DFT results

Compound; Space group; Method; Result
Mo5 W3; #38; r2SCAN meta-GGA; "interband ε2 (3 eV) 24; interband ε2 (5 eV) 26"
Ag1 Au15 In4; #123; r2SCAN meta-GGA; "interband ε2 (3 eV) 6.6; interband ε2 (5 eV) 4.8"
N1 O1 Sb2 Sr6; #225; r²SCAN+rVV10; "interband ε2 (3 eV) 6.8; interband ε2 (5 eV) 6.0"
NiPdAuIn; Pmmm; r2SCAN meta-GGA; "interband ε2 (3 eV) 9.8; interband ε2 (5 eV) 6.7"
Cu1 Hf1 Sc1 Zn1; #99; r2SCAN meta-GGA; "interband ε2 (0.5 eV) 43; interband ε2 (0.75 eV) 32; interband ε2 (1 eV) 19; interband ε2 (1.25 eV) 21; interband ε2 (1.5 eV) 20; interband ε2 (2 eV) 17"
SrMgPdSn2; P4/nmm; r2SCAN meta-GGA; "interband ε2 (3 eV) 9.5; interband ε2 (5 eV) 5.5"
Cu3 Sn4; #166; r2SCAN meta-GGA; "interband ε2 (3 eV) 8.7; interband ε2 (5 eV) 5.7"
Al3 Ga1 La2 Zn4; #115; r2SCAN meta-GGA; "interband ε2 (3 eV) 17; interband ε2 (5 eV) 8.2"
Ba1 Hg1 Sn1; #194; r2SCAN meta-GGA; "interband ε2 (0.5 eV) 8.0; interband ε2 (0.75 eV) 14; interband ε2 (1 eV) 27; interband ε2 (1.25 eV) 31; interband ε2 (1.5 eV) 31; interband ε2 (2 eV) 14"
As4 Mg1 Pt3 Sr2; #115; r2SCAN meta-GGA; "interband ε2 (3 eV) 7.6; interband ε2 (5 eV) 7.5"
Au3 La4 Pt2; #164; r2SCAN meta-GGA; "interband ε2 (0.5 eV) 77; interband ε2 (0.75 eV) 52; interband ε2 (1 eV) 40; interband ε2 (1.25 eV) 28; interband ε2 (1.5 eV) 21; interband ε2 (2 eV) 11"
Al5 Hf1 Pd2; #139; r2SCAN meta-GGA; "interband ε2 (3 eV) 16; interband ε2 (5 eV) 9.3"
Au1 Ba2 Zn5; #63; r2SCAN meta-GGA; "interband ε2 (3 eV) 8.2; interband ε2 (5 eV) 4.5"
AgZn2Ga8; C2/m; r2SCAN meta-GGA; "interband ε2 (3 eV) 14; interband ε2 (5 eV) 3.0"
Au4 In1 Zn3; #51; r2SCAN meta-GGA; "interband ε2 (0.5 eV) 48; interband ε2 (0.75 eV) 28; interband ε2 (1 eV) 26; interband ε2 (1.25 eV) 27; interband ε2 (1.5 eV) 27; interband ε2 (2 eV) 21"
Ca4 Te3; #166; r²SCAN+rVV10; "interband ε2 (3 eV) 1.4; interband ε2 (5 eV) 6.3"